Simulation summary

Calculations on [Hf(C2H6O7P2)(H2O)6]²⁺(aq) (square antiprismatic, singlet, ligand bound by 2 phosphoryl O, protonated at alcohol O and phosphoryl O ×2; ligand, in any protonation state: 1-hydroxyethane-1,1-diphosphonate) with B3LYP-D4/C-PCM with 12 explicit outer waters yield an avg. d(Hf–O_phosphoryl) of 2.132 Å, an average Hf–OH₂ bond length of 2.249 Å, a nHB donated to outer-shell waters of 11 and a number of hydrogen bonds accepted from outer-sphere water molecules of 4.